First-principles data

Compound; Symmetry; Case; Functional; Remark; Result
α-Al2O3; R-3c; C on O's site next to Y on Al's site, charge 0, spin 1, about C1 symmetry, nucleus: Al with 5 O at 1.86 to 1.99 Å and 1 C at 1.96 Å, 1.96 Å from the atom with the most spin; PBEsol on HSE06 geometries; -; "e²qQ/h of ²⁷Al -8.82 MHz; ∫(ρ↑ − ρ↓) dV over the atom's Voronoi cell 0.045 electrons"
interstitial O near the interface of Al2SiO5 on GaN(0001); -; 4.6 Å into the amorphous Al2SiO5 from interface 2, the N face, (000-1), of GaN against Al2SiO5, bonded to 2 Al + 1 O at charge 0, bonded to 2 Al at charge -2; hybrid DFT (HSE06); "one site in one model; a metastable level; includes a wider rearrangement of the stack; the defect moves or rebonds away from this site; its depth differs with its charge; this method missed its lab check"; "defect transition level (-1/-2) above EV of GaN 0.94 eV; E_CBM(GaN) − ε(-1/-2) 2.27 eV; -1/-2 trap level above the valence band edge of amorphous Al2SiO5 1.82 eV; energy from the -1/-2 transition level up to the amorphous Al2SiO5 CBM 3.89 eV"
F⁻ attack on a SiH2(GeH3)-GeH3 cluster representing SiGe with Si–Ge bond rupture in aqueous medium; -; 1 further explicit water, etchant at 1 mol/L, associative path; ωB97M-V/C-PCM//B3LYP-D4; "this method missed its lab check; with so few waters the separated reactants lie too high, so the etchant seems too reactive"; Gibbs free energy of the product complex relative to the separated reactants at 25 °C -67.9 kJ mol⁻¹
a-In2O3; -; "O atom (bonded to 4 In; 3.28 Å from the defect) at an O vacancy (charge +2; the missing O was bonded to 4 In; nearest metals In at 2.1 Å, In at 2.3 Å, In at 2.6 Å, In at 2.7 Å and In at 3.3 Å)"; DFT (r2SCAN); "such values missed their lab check; a learned potential made the glass"; "nuclear quadrupole coupling constant C_Q of ¹⁷O 1.11 MHz; asymmetry parameter η of the electric field gradient tensor 0.68"
Sc(acac)3 adsorbed on Al/Sc-terminated Al3Sc(111) precovered with 2.5 CH3CH(CH2)CH3 per nm²; -; 2.03 nm² cell, acac: acetylacetonate; rev-vdW-DF2; -; "d(Sc_ads–Al_surf), shortest 3.11 Å; d(C_ads–Sc_surf), shortest 2.44 Å; d(O_ads–Al_surf), shortest 1.87 Å; d(C_ads–Al_surf), shortest 2.16 Å; d(O_ads–Sc_surf), shortest 2.14 Å; longest C-C bond length in the adsorbate 1.53 Å"
hexagonal Co (cobalt); P6_3/mmc, no. 194; under a constant hydrostatic pressure of 8 GPa, in shear on (0001) along [1-100], other stresses relaxed, stress and strain counted from the hydrostatic state; DFT (PBEsol); -; strain normal to the shear plane at 14% shear strain 0.6 %
gaseous In(CH2tBu)Cl2; -; name: dichloro(neopentyl)indium; G0W0@ωB97X-D3(BJ)//ωB97X-D3(BJ); not checked against measurements; BE of occupied level 20 (levels counted from the highest, degeneracies grouped) 26.3 eV
CH3-terminated Si(111) (one CH3 per surface Si atom); -; "O atom (in N2O; bonded to N, and to Si of the surface) of reacted N2O (turned into CH3N2O (with CH3 from the slab, on Si)), coverage 0.87 per nm²"; PBEsol ΔSCF on r2SCAN+rVV10 geometries; "not checked against measurements; other products may be lower"; O 1s binding energy shift relative to O bonded to N in gas-phase N2O -5.67 eV
low quartz (silica); -; Hf–O complex (Hf(Si)–O(i)), charge +2, spin 1, about C1 symmetry, nucleus: O with 1 Si at 1.62 Å and 1 Hf at 1.93 Å, 2.57 Å from the atom with the most spin; r2SCAN on HSE06 geometries; -; "eQV_zz/h at the ¹⁷O nucleus -2.97 MHz; ∫(ρ↑ − ρ↓) dV over the atom's Voronoi cell 0.044 electrons"
amorphous InGaO_x (In/Ga = 1/2); -; "H atom (of a hydroxyl; nearest O at 0.984 and 1.72 Å; its O has Ga at 1.94 Å (which has 4 O), In at 2.13 Å (6 O)) at interstitial H (charge -1; as a hydroxyl; nearest metals Ga at 2.5 Å, In at 2.6 Å, Ga at 2.8 Å, In at 2.9 Å and Ga at 2.9 Å)"; LAK on r2SCAN geometries; "such values missed their lab check, which had only other elements; a learned potential made the glass; metals trap two of the electrons, and in HSE06 such forms are almost never as stable as charge +1; includes a lasting rearrangement of the glass"; "NQCC C_Q for ²H 0.229 MHz; asymmetry parameter η of the electric field gradient tensor 0.11"
N on O's site near the interface of amorphous HfO2 on amorphous InGaZn4O7; -; 1.7 Å into the amorphous HfO2 from interface 2, at a site bonded to 3 Hf, Fermi level at the VBM of amorphous InGaZn4O7, against N2 molecules and O2 molecules; HISS; "one site in one model; includes a wider rearrangement of the stack; not converged with the cell's size; not checked against measurements"; "E^f (q = +5) -8.69 eV; E^f (q = +4) -6.04 eV; E^f (q = +3) -2.26 eV"
amorphous InGaO_x (In/Ga = 1/5); -; "O atom (bonded to 3 Ga; 3.60 Å from the defect) at an O vacancy holding two H (charge +2; as one H on metal and a hydroxyl; the missing O was bonded to 1 In and 2 Ga; nearest metals Ga at 1.8 Å, Ga at 1.9 Å, In at 2.3 Å, Ga at 3.1 Å and Ga at 3.3 Å)"; HSE06 on r2SCAN geometries; "such values missed their lab check; a learned potential made the glass"; nuclear quadrupole coupling constant C_Q of ¹⁷O 5.34 MHz
clean GaAs(110) slab; -; "F atom (bonded to B; F-B 1.34 Å) of intact adsorbed BF3, coverage 0.74 per nm²"; r2SCAN on r2SCAN+rVV10 geometries; -; "net Bader charge of the fluorine atom in the ground state -0.84 e; atoms-in-molecules (AIM) charge on F with the core vacancy present and its charge counted -0.01 e; adsorbate Bader electron gain in the core-hole state (overstates charge transfer) 0.37"
β-Si3N4; P63/m; C on N's site next to interstitial H, on the N site with 3 Si neighbours at a mean 1.74 Å, net spin 1 μB at charge -1 and 0 μB at charge -2, in a metastable form at charge -2; HISS; "one charge is never the lowest (negative U); the pair isn't bound at some charges; such values missed their lab check"; "optical ionization energy (vertical) for electron detrapping from charge -2 2.64 eV; vertical optical emission energy, defect to valence band, charge -2 before capture 3.99 eV"
gas-phase ligand-exchange reaction SiBr4 + BCl3 → SiBr3Cl + BBrCl2; -; -; CCSD(T)//ωB97X-D3(BJ); "not checked against measurements; its basis overbinds saddles with such heavy atoms, so the barrier is probably too low"; activation enthalpy at 298 K relative to the separated reactants on the singlet surface 142.9 kJ mol⁻¹
SiMe3(NHSiMe3) adsorbed on bare rutile SnO2(110); -; coverage 0.78 per nm², intact; r2SCAN+rVV10; at best metastable, as a reacted form is lower in r2SCAN+rVV10; "length of the shortest adsorbate-to-surface N-Sn bond 2.38 Å; d_min(H···O) for N-H···O hydrogen bonds donated by the adsorbate 1.95 Å; largest Δd(Si-N) on adsorption 0.103 Å; largest Δd(N-H) on adsorption 0.036 Å; largest Δd(Si-C) on adsorption -0.016 Å"
(10-10)-oriented AlN functionalized with a single NH2 at every surface Al site and a single H at every surface N site; -; "reaction N-AlMe2* + H → N-AlMe(CH2)* + H2 (hydrogen abstraction by a radical; following N-H* + AlMe3 → N-AlMe2* + CH4; the grafted Al is bonded to one N and one NH2 of the surface), 0.93 nm² cell"; rev-vdW-DF2//r2SCAN+rVV10; not checked against measurements; barrier height ΔE‡ referenced to the adsorbed reactant state 0.30 eV
transition state for N penetration into the Cu(110) surface; -; 1.8 N atoms/nm², between its most stable site on the surface and that up to 2.15 Å deep; rev-vdW-DF2; -; "lower of the two N vibrational frequencies perpendicular to the path (host atoms fixed) 282 cm^-1; frequency ν of the stiffer of the two N vibrations perpendicular to the diffusion path, host held fixed 571 cm^-1"
GaN(10-10) terminated by one NH2 per top Ga and one H per top N, after NH2→Cl substitution of 2.0 per nm²; -; 0.99 nm² cell; HSE06//r2SCAN+rVV10; -; "E_VBM − E_vac for the upper half of the slab -6.71 eV; conduction band minimum of the slab's upper half relative to vacuum -2.96 eV"
Si0.5Ge0.5(100), with OH on each dimer's Si and H on its Ge, on alternate sides of the row; -; "C atom (in C4F6; bonded to 2 F and C, and to Si of the surface) of reacted hexafluorobutadiene (inserted into a surface Ge-Si bond), coverage 0.82 per nm²"; r2SCAN ΔSCF on r2SCAN+rVV10 geometries; "its lab check passed, but had no case like this; one random arrangement of the alloy; other products may be lower"; C 1s BE (vs. E_vac of the adsorbate-free surface, one-point calibration to experiment) 293.10 eV
zinc blende cadmium telluride; -; As–P complex (As(Te)–P(Te)), charge +2, atom: P with 1 As at 2.34 Å and 3 Cd at 2.50 to 2.60 Å, part of the defect; HSE06 ΔSCF on r2SCAN geometries; such values missed their lab check, which had only other elements; P 2p binding energy minus that of phosphorus substituting for tellurium in charge state -1 1.63 eV
near-interface As dangling bond with two As-Ga back bonds in Al2O3/As-terminated GaAs(001); -; 0.7 Å into the GaAs from interface 1, the upper As-terminated (001) face of GaAs against Al2O3, total charge +1, reaction: As-H + H in a bond of the channel → bare As + H2; HISS + transition-state theory with a kT/h prefactor; "one path at one site in one model; the bonds that change differ from those named; more than one step, with one saddle converged; only one step of a longer route, starting from an intermediate; not checked against measurements"; "base-10 logarithm of the reverse rate constant (s⁻¹) including zero-point energy at 125 °C -6.9; base-10 logarithm of the reverse rate constant (s⁻¹) including zero-point energy at 400 °C 1.4"
interstitial C near SiO2 on the (0001)/(000-1) faces of 4H-SiC, model 3; -; 0.6 Å into the amorphous SiO2 from interface 2, the C face, (000-1), of 4H-SiC against SiO2, bonded to 1 C + 1 O at charge +2, bonded to 1 C + 1 H + 1 O + 1 Si at charge -2; HISS; "one site in one model; shallow levels aren't counted; includes a wider rearrangement of the stack; the defect moves or rebonds away from this site"; "equilibrium charge state for EF = E_VBM of 4H-SiC 2 e; stable charge q for a Fermi energy at the 4H-SiC conduction-band edge -2 e"
zinc blende ZnSe; -; Ba-on-Zn substitution; DFT (r2SCAN); -; "number of unpaired electrons in the +1 charge state 1; number of unpaired electrons in the 0 charge state 0.0"